Simulation summary

formula & symmetry & functional & result \\
\hline
BaMg4AgZn2 & R-3m, #166 & DFT (r2SCAN) & mean Bader basin volume (Ba) 34.4 Å³; mean Bader basin volume (Mg) 11.5 Å³; mean Bader basin volume (Ag) 36.6 Å³; mean Bader basin volume (Zn) 38.6 Å³ \\
HfTi2NiPd3As4 & Pm, #6 & DFT (r2SCAN) & elastic constant (C44) 61.2 GPa; elastic constant (C55) 58.3 GPa; elastic constant (C66) 73.3 GPa; elastic constant (C15) 1.7 GPa; elastic constant (C25) -1.4 GPa; elastic constant (C35) 5.7 GPa \\
LaNiGa11 & C2/m, #12 & DFT (r2SCAN) & mean Bader charge (La) 1.47 e; mean Bader charge (Ni) -0.39 e; mean Bader charge (Ga) -0.10 e \\
TlCuSbTe3 & P21/m & r2SCAN+rVV10 & band centre from the Fermi level (filled shells, Sb 5s) -8.92 eV; electrons per atom (filled shells, Sb 5p) 2.7; electrons per atom (filled shells, Te 5s) 1.8; band centre from the Fermi level (filled shells, Te 5s) -10.97 eV; electrons per atom (filled shells, Te 5p) 4.3; band centre from the Fermi level (filled shells, Te 5p) -2.43 eV \\
AcAgHg & P-6m2, #187 & DFT (r2SCAN) & electrons per atom (filled shells, Hg 5d) 9.9; band centre from the Fermi level (filled shells, Hg 5d) -7.79 eV \\
FePd6Zn2 & P42/mnm, #136 & DFT (r2SCAN) & field gradient Vzz (Fe) 1.70 ×10²¹ V/m²; field gradient's asymmetry (Fe) 0.65; field gradient Vzz (Zn) -1.00 ×10²¹ V/m²; field gradient's asymmetry (Zn) 0.26; quadrupole coupling size (Zn) 2.94 MHz; highest NQR line (Zn) 0.869 MHz \\
CsK(BH4)2 & R-3m, #166 & DFT (r2SCAN) & energy of formation -0.5 eV/atom \\
La2Tc2O7 & Fd-3m, #227 & hybrid DFT (HSE06) & calculated least direct gap 2.92 eV \\
NpRh3H & Pm-3m & DFT (r2SCAN) & states at the Fermi level per eV per atom of its element (Np 6d) 0.21; states at the Fermi level per eV per atom of its element (Np 5f) 0.38; states at the Fermi level per eV per atom of its element (Rh 4d) 1.08; states at the Fermi level per eV per atom of its element (H 1s) 0.015 \\
Ca2IrCu3Ge4 & P-4m2, #115 & DFT (r2SCAN) & field gradient Vzz (Ca) -0.50 ×10²¹ V/m²; field gradient's asymmetry (Ca) 0.28; quadrupole coupling size (Ca) 0.488 MHz; highest NQR line (Ca) 0.104 MHz \\
Ti5VCo4 & P4/mmm, #123 & DFT (r2SCAN) & absorption of a small sphere in water (400 to 700 nm) 8.7 μm²/μm³; absorption of a small sphere in water (700 to 1350 nm) 5.3 μm²/μm³ \\
MgMn4O8 & Pc, #7 & r2SCAN+U & Curie Weiss temperature 33 K \\
Y3Al4Si2 & P-62m & DFT (r2SCAN) & permittivity at 633 nm (ε1) 5.8; permittivity at 633 nm (ε2) 31 \\
TlAlPo2 & I4/mcm, #140 & r2SCAN+rVV10 shifted to the HSE06 gap & calculated onset above band gap 0.44 eV; onset of direct absorption at 10 per μm 1.85 eV; direct absorption at 589 nm 21 per μm; efficiency of an ideal solar cell 0.5 μm thick by direct absorption 13.2 % \\
C9H10AgNO2 & P21, #4 & r2SCAN+rVV10 shifted to the HSE06 gap & onset of direct absorption at 1 per μm 4.91 eV; calculated onset above band gap 0.11 eV; onset of direct absorption at 10 per μm 5.17 eV; direct absorption at 589 nm 0.00 per μm; efficiency of an ideal solar cell 0.5 μm thick by direct absorption 0.0 % \\
Na2In2S3 & C2/m, #12 & DFT (r2SCAN) & mean electron mass 0.30 m_e \\
CaNiPtO4 & Imma, #74 & r2SCAN+U shifted to the HSE06 gap & calculated onset above band gap 0.59 eV; onset of direct absorption at 10 per μm 4.29 eV; direct absorption at 589 nm 0.00 per μm; efficiency of an ideal solar cell 0.5 μm thick by direct absorption 2.2 % \\
Mg2TiTa2O8 & C2/c, #15 & r2SCAN+U & energy above hull 56 meV/atom; density 6.55 g/cm³; formation energy with spin-orbit coupling -3.097 eV/atom \\
Y2CoGe4 & Amm2, #38 & DFT (r2SCAN) & mean Bader basin volume (Y) 15.5 Å³; mean Bader basin volume (Co) 14.1 Å³; mean Bader basin volume (Ge) 22.2 Å³ \\
SmRu2Si2 & I4/mmm, #139 & DFT (r2SCAN) & plasma frequency 4.79 eV; rms Fermi velocity 5.93 ×10⁵ m/s; resistivity times mean free path 13.6 ×10⁻¹⁶ Ω m²; lowest plasma frequency 4.13 eV; highest plasma frequency 5.88 eV; resistivity times mean free path along best axis 9.53 ×10⁻¹⁶ Ω m² \\
Al2SeS2 & C2/m, #12 & r2SCAN+rVV10 & elastic constant (C44) 33.9 GPa; elastic constant (C55) 4.7 GPa; elastic constant (C66) 13.1 GPa; elastic constant (C15) 1.4 GPa; elastic constant (C25) 0.0 GPa; elastic constant (C35) -5.4 GPa \\
Y2Ag2TeSe3 & Cm & r2SCAN+rVV10 shifted to the HSE06 gap & calculated onset above band gap 0.57 eV; onset of direct absorption at 10 per μm 2.76 eV; direct absorption at 589 nm 1.3 per μm; efficiency of an ideal solar cell 0.5 μm thick by direct absorption 15.1 % \\
Sc2ZrRh & P4/mmm, #123 & DFT (r2SCAN) & permittivity at 633 nm (ε1) -0.88; permittivity at 633 nm (ε2) 19 \\
AgIn2AsTe2 & I-4m2, #119 & r2SCAN+rVV10 & bulk modulus 49 GPa \\